Calculated properties

amorphous SiO2 with 4.1 F per nm², ligand transfer F* + GeCl4 → Cl* + GeFCl3, which hands Cl to a top Si atom (originally bonded to 3 O and 1 F), 1.45 nm² cell | ωB97M-V//r2SCAN+rVV10 with a CCSD(T) cluster correction (remark: not checked against measurements; one patch of a glass that a learned potential made; the surface is metastable, as it has a lower form) | reactant adsorption energy before reaction (negative means binding) -0.57 eV | energy of the separated products relative to the separated reactants 0.69 eV | ΔE_rxn (separated reactants → adsorbed products, before desorption) 0.53 eV | energy change on desorption of the gaseous product 0.16 eV
α-AlF3(01-12) carrying one AlF3 adspecies, ligand transfer F* + TiCl4 → Cl* + TiFCl3, which hands Cl to the added Al atom (originally bonded to 5 F; already with 1 Cl in place of as many F), 1.92 nm² cell | rev-vdW-DF2//r2SCAN+rVV10 (remark: not checked against measurements) | reactant adsorption energy before reaction (negative means binding) -1.26 eV | energy of the separated products relative to the separated reactants 0.30 eV | ΔE_rxn (separated reactants → adsorbed products, before desorption) -1.22 eV | energy change on desorption of the gaseous product 1.52 eV
clean GaAs(110), reaction Zn(CH3)2(g) → ZnCH3* + CH3* (dissociative adsorption; ZnCH3 goes to the As atom and CH3 to the Ga atom) at two top atoms that face each other across a trough (bare Ga and bare As), 1.35 nm² cell | rev-vdW-DF2//r2SCAN+rVV10 (remark: not checked against measurements) | reactant adsorption energy (negative if bound) -0.47 eV | energy of reaction, from isolated reactants to product -0.63 eV
β-Ga2O3(010) without adsorbates, reaction H2O → OH* + H* (dissociative adsorption), 1.37 nm² cell | ωB97M-V//r2SCAN+rVV10 (remark: not checked against measurements) | reactant adsorption energy (negative if bound) -1.65 eV | energy of reaction, from isolated reactants to product -1.79 eV | best-site reaction energy, separated reactants to product (best of the sites found) -2.70 eV
β-ZrF4 (100) facet, ligand transfer F* + CH3OH → OCH3* + HF, which hands OCH3 to a top Zr atom (originally bonded to 6 F), 1.54 nm² cell | HSE06-D3(BJ)//r2SCAN+rVV10 (remark: not checked against measurements) | reactant adsorption energy before reaction (negative means binding) -1.42 eV | energy of the separated products relative to the separated reactants -0.11 eV | ΔE_rxn (separated reactants → adsorbed products, before desorption) -0.33 eV | energy change on desorption of the gaseous product 0.22 eV
H/InN(0001), reaction NH3(g) + H* → NH2* + H2(g) (exchange with a surface group; the molecule's H atom bonds to the surface group's H atom, and the rest of the molecule stays on the surface) at a surface In atom, H on three top atoms in four, 1.30 nm² cell | ωB97M-V//r2SCAN+rVV10 (remark: not checked against measurements) | reactant adsorption energy (negative if bound) -1.70 eV | reaction energy with both reactants and products at infinite separation -0.46 eV | ΔE_rxn from the separated reactants to the adsorbed products, prior to desorption -0.55 eV | ΔE_des of the gaseous product 0.09 eV
GaN(0001) with 0.75 ML Cl (relative to top-layer Ga), ligand transfer Cl* + Hhfac → hfac* + HCl, which hands hfac to a top Ga atom (originally bonded to 3 N and 2 Cl), 1.05 nm² cell | RPBE//r2SCAN+rVV10 (remark: not checked against measurements; the polar slab has an unscreened field) | reactant adsorption energy before reaction (negative means binding) 0.28 eV | reaction energy from the separated reactants to the separated products, in the surface's lowest form found 1.93 eV
hydroxylated wurtzite ZnO(0001) with 5.6 bridging OH/nm², reaction O-Sn(OMe)3* + H2O → O-Sn(OH)(OMe)2* + MeOH (co-reactant's ligand exchange; following O-H* + Sn(OMe)4 → O-Sn(OMe)3* + MeOH; the grafted Sn is bonded to one O and one OH of the surface), 1.08 nm² cell | rev-vdW-DF2//r2SCAN+rVV10 (remark: not checked against measurements; the polar slab has an unscreened field) | reactant adsorption energy (negative if bound) -1.19 eV | reaction energy with both reactants and products at infinite separation -0.02 eV | ΔE_rxn from the separated reactants to the adsorbed products, prior to desorption -0.58 eV | ΔE_des of the gaseous product 0.55 eV
Ge(100)-(2×1) fully covered by OH–Ge–Ge–H dimers, all oriented the same way within the row, etch step (*Ge)2(*GeH)Ge(OH) + HCl(g) → (*Ge)(*GeH)GeCl(OH) + *GeH (HCl breaking the Ge-Ge back bond), at the Ge that starts bonded to O at 1.80, Ge at 2.44, Ge at 2.45 and Ge at 2.52 Å, whose 2.45 Å bond breaks, 1.28 nm² cell | rev-vdW-DF2//r2SCAN+rVV10 (remark: not checked against measurements; a proton is already shared or passed in the adsorbed state) | E_ads of the reactant (negative if bound) -0.79 eV
4H-SiC(000-1) with one H on each top C atom, etch step (*Si)3CH + O(g) → (*Si)3C• + OH(g) (O• taking H), 0.98 nm² cell | rev-vdW-DF2//r2SCAN+rVV10 (remark: not checked against measurements; on the hexagonally stacked one of this polytype's two terraces; the gas has taken charge in one state, which semilocal DFT tends to put too low) | reactant adsorption energy before reaction (negative means binding) -0.65 eV
hydrogen-passivated Si(100)-2×1 surface with one H bonded to each dimer Si atom, reaction Si-H* + TaF5 → Si-TaF4* + HF (ligand exchange on a hydrogen-ended surface), 1.18 nm² cell | r2SCAN+rVV10 (remark: not checked against measurements) | E_ads before reaction (negative = bound) -0.61 eV | E_rxn (non-interacting reactants to non-interacting products) 1.17 eV | energy of the adsorbed products relative to the separated reactants, prior to desorption 0.81 eV | energy required to desorb the gaseous product 0.36 eV
amorphous Si3N4 with 4.3 F and 4.3 NH per nm², etch step ClF3(g) → ClF2 (on a further N) + F (on the site's own Si), with none of the surface's bonds parted (the first reaction of ClF3 near the Si-N back bond of (*N)SiF3; once the site has reacted with 2 HF), at a site with one Si that starts bonded to F at 1.57, F at 1.58, F at 1.58 and N at 1.67 Å, 1.16 nm² cell | rev-vdW-DF2//r2SCAN+rVV10 (remark: not checked against measurements; one patch of a glass that a learned potential made; one site of one small amorphous model; the surface is metastable, as it has a lower form) | E_ads of the reactant (negative if bound) -1.25 eV
a-HfO2 surface, OH coverage 6.7 nm⁻², reaction O-H* + ZnEt2 → O-ZnEt* + C2H6 (first ligand exchange), 1.19 nm² cell | r2SCAN+rVV10 (remark: not checked against measurements; one patch of a glass that a learned potential made) | reactant adsorption energy (negative if bound) -1.07 eV | reaction energy with both reactants and products at infinite separation -1.92 eV | best-site reaction energy including product desorption, from separated reactants to separated products (best of the sites found) -2.03 eV | ΔE_rxn from the separated reactants to the adsorbed products, prior to desorption -2.24 eV | ΔE_des of the gaseous product 0.31 eV
CuCl(110) facet, ligand transfer Cl* + Si(CH3)3(NMe2) → NMe2* + SiCl(CH3)3, which hands NMe2 to a top Cu atom (originally bonded to 3 Cl), 1.60 nm² cell | HSE06-D3(BJ)//r2SCAN+rVV10 (remark: not checked against measurements; the whole slab distorted, so it may not be the real surface) | reactant adsorption energy before reaction (negative means binding) -0.92 eV | ΔE_rxn (separated reactants → adsorbed products, before desorption) 1.32 eV | reaction energy from the separated reactants to the separated products, in the surface's lowest form found 0.43 eV
clean rutile TiO2(110) surface, ligand transfer O* + SiF4 → O-SiF3* + F*, which hands F to a top Ti atom (originally bonded to 5 O), 1.15 nm² cell | rev-vdW-DF2//r2SCAN+rVV10 (remark: not checked against measurements; sensitive to the slab's thickness) | reactant adsorption energy before reaction (negative means binding) -0.48 eV | reaction energy referenced to the separated reactants -1.32 eV
bare InP(111)A-(2×2), reaction CCl4(g) → CCl3* + Cl* (dissociative adsorption; CCl3 goes to the P atom and Cl to the In atom) at two bonded surface atoms (bare In and bare P), 1.80 nm² cell | rev-vdW-DF2//r2SCAN+rVV10 (remark: not checked against measurements) | reactant adsorption energy (negative if bound) -0.40 eV | energy of reaction, from isolated reactants to product -0.95 eV
hydroxylated hexagonal-phase La2O3 (0001) (OH coverage = 10.0 nm⁻²), reaction OH* + tBuOH → OtBu* + H2O (surface group's replacement), 1.20 nm² cell | RPBE//r2SCAN+rVV10 (remark: not checked against measurements) | reactant adsorption energy (negative if bound) -0.17 eV
a-InGaZnO4 surface, OH coverage 6.9 nm⁻², reaction O-H* + Ta(NMe2)5 → O-Ta(NMe2)4* + HNMe2 (first ligand exchange), 1.16 nm² cell | RPBE//r2SCAN+rVV10 (remark: not checked against measurements; one patch of a glass that a learned potential made) | reactant adsorption energy (negative if bound) 1.09 eV
bare rutile GeO2(110), etch step COF2(g) → COF (on 1 O) + F (on 1 Ge) (COF2 breaking its C-F bond), 1.07 nm² cell | RPBE//r2SCAN+rVV10 (remark: not checked against measurements; sensitive to the slab's thickness) | E_ads of the reactant (negative if bound) 0.14 eV | ΔE_rxn from isolated reactants to product -0.54 eV
LaF3(0001) facet, ligand transfer F* + SiBr(CH3)3 → Br* + SiF(CH3)3, which hands Br to a top La atom (originally bonded to 9 F), 1.33 nm² cell | HSE06-D3(BJ)//r2SCAN+rVV10 (remark: not checked against measurements) | reactant adsorption energy before reaction (negative means binding) -0.74 eV | energy of the separated products relative to the separated reactants -0.73 eV | ΔE_rxn (separated reactants → adsorbed products, before desorption) -0.50 eV
clean aluminum (111) surface, reaction SiH4 → SiH3* + H* (dissociative adsorption), 1.10 nm² cell | rev-vdW-DF2//r2SCAN+rVV10 (remark: not checked against measurements) | reactant adsorption energy (negative if bound) -0.20 eV | energy of reaction, from isolated reactants to product 0.11 eV
H/Ge(001)-(2×1), reaction SiHCl3(g) + H* → SiHCl2* + HCl(g) (exchange with a surface group; the molecule's Si atom gives one of its own H atoms to the leaving group, and takes the surface's) at a surface Sn atom next to Ge, 2.56 nm² cell | RPBE//r2SCAN+rVV10 (remark: not checked against measurements) | reactant adsorption energy (negative if bound) 0.24 eV | reaction energy with both reactants and products at infinite separation 0.70 eV | ΔE_rxn from the separated reactants to the adsorbed products, prior to desorption 0.86 eV | ΔE_des of the gaseous product -0.16 eV
hydroxylated rutile SnO2(110), with 4.7 terminal OH and 4.7 bridging OH per nm², reaction O-H* + SiH3(NiPr2) → O-SiH3* + HNiPr2 (first ligand exchange), 1.29 nm² cell | rev-vdW-DF2//r2SCAN+rVV10 (remark: not checked against measurements; sensitive to the slab's thickness) | reactant adsorption energy (negative if bound) -0.54 eV
Cl-covered Si0.5Ge0.5(100) surface (2×1, 1 Cl on each dimer atom), etch step (*Si)SiCl3 + HCl(g) → *SiH + SiCl4(g) (HCl breaking the last Si-Si back bond; once the site has reacted with 2 HCl), at the Si that starts bonded to Cl at 2.04, Cl at 2.04, Cl at 2.04 and Si at 2.38 Å, whose 2.38 Å bond breaks, 1.22 nm² cell | r2SCAN+rVV10 (remark: not checked against measurements; includes the strain of a crowded layer; one random arrangement of the alloy) | E_ads of the reactant (negative if bound) -0.17 eV
clean (110)-oriented GaP surface, reaction GaCl3(g) → GaCl2* + Cl* (dissociative adsorption; GaCl2 goes to the P atom and Cl to the Ga atom) at two bonded surface atoms (bare Ga and bare P), 1.25 nm² cell | RPBE//r2SCAN+rVV10 (remark: not checked against measurements) | E_ads before reaction (negative = bound) -1.13 eV | reaction energy ΔEr with respect to the isolated reactants -0.44 eV
bare GaSb(110), etch step *SbH + HCl(g) → Cl (on 1 Ga) + *SbH-H (HCl splitting its H-Cl bond; once the site has reacted with 1 HCl), 1.58 nm² cell | HSE06-D3(BJ)//r2SCAN+rVV10 (remark: not checked against measurements) | E_ads of the reactant (negative if bound) -0.66 eV | ΔE_rxn from isolated reactants to product -0.46 eV
otherwise clean AlAs(110), reaction AsH3(g) + Cl* → AsH2* + HCl(g) (exchange with a surface group; the molecule's H atom bonds to the surface group's Cl atom, and the rest of the molecule stays on the surface) at a surface Al atom, a neighbouring As bears H, 1.36 nm² cell | RPBE//r2SCAN+rVV10 (remark: not checked against measurements) | E_ads before reaction (negative = bound) -0.38 eV | E_rxn (non-interacting reactants to non-interacting products) 1.32 eV | energy of the adsorbed products relative to the separated reactants, prior to desorption 1.24 eV | energy required to desorb the gaseous product 0.08 eV